Crystal & Case & Functional & Remark & Result \\
\hline
pristine Cu(111) & ordered monolayer of the carboxylic acid C3H6O2 (R-COOH → RCOO* + ½ H2, R = ethyl), molecules packed at 5.21 per nm², 2 to a cell & rev-vdW-DF2 & this kind of calculation missed its lab check; such changes were mostly too negative & work function change upon coating -1.04 eV \\
pristine W(110) & ordered monolayer of the phosphonic acid C8H19O3P (R-PO(OH)2 → RPO3* + H2, R = octyl), molecules packed at 4.72 per nm², 1 to a cell & r2SCAN+rVV10 on rev-vdW-DF2 geometries & this kind of calculation missed its lab check; such changes were mostly too negative & work function change upon coating -1.76 eV \\
bare monoclinic HfO2(001) substrate & ordered monolayer of the carboxylic acid C9H18O2 (R-COOH → RCOO* + H*, R = octyl, H* on a surface anion), molecules packed at 3.79 per nm², 1 to a cell & BEEF-vdW on rev-vdW-DF2 geometries & this kind of calculation missed its lab check; such changes were mostly too negative; includes a rearrangement of the surface & coating-induced work function change Δφ from the vacuum level shift under flat-band conditions -1.87 eV \\
clean (100) facet of TiN & ordered monolayer of the thiol C12H10S (R-SH → RS* + ½ H2, R = biphenyl-4-yl), molecules packed at 4.48 per nm², 2 to a cell & rev-vdW-DF2 & this kind of calculation missed its lab check; such changes were mostly too negative & work function change upon coating 0.64 eV \\
bare Mo(110) & ordered monolayer of the phosphonic acid C12H24F3O3P (R-PO(OH)2 → RPO3H* + ½ H2, R = 12,12,12-trifluorododecyl), 4.77 molecules per nm², 1 per cell & rev-vdW-DF2 & this kind of calculation missed its lab check; such changes were mostly too negative & work function change upon coating -1.21 eV \\
bare Ru(0001) & ordered monolayer of the alcohol C12H26O (R-OH → RO* + ½ H2, R = dodecyl), 4.54 molecules per nm², 2 per cell & BEEF-vdW on rev-vdW-DF2 geometries & this kind of calculation missed its lab check; such changes were mostly too negative & work function change upon coating -1.89 eV \\
bare anatase TiO2(101) slab & ordered monolayer of the thiol C10H5F17S (R-SH → RS* + H*, R = 1H,1H,2H,2H-perfluorodecyl, H* on a surface anion), molecules packed at 2.07 per nm², 2 to a cell & optB88-vdW on rev-vdW-DF2 geometries & this kind of calculation missed its lab check; such changes were mostly too negative; protons moved, so the layer isn't quite the equation's product & coating-induced work function change Δφ from the vacuum level shift under flat-band conditions -0.26 eV \\
bare α-Al2O3(0001) slab & ordered monolayer of the sulfonic acid C4H10O3S (R-SO3H → RSO3* + H*, R = butyl, H* on a surface anion), molecules packed at 5.11 per nm², 1 to a cell & rev-vdW-DF2 & this kind of calculation missed its lab check; such changes were mostly too negative & coating-induced work function change Δφ from the vacuum level shift under flat-band conditions -2.04 eV \\